{"formula": "Na1 S1 Se1 Y1", "sg": "No. 160", "xc": "LDA", "electron effective mass [m_e]": 0.48}
{"formula": "Cd2 K1 Mg2 Sb3", "sg": "No. 166", "xc": "r2SCAN", "electron effective mass [m_e]": 0.09}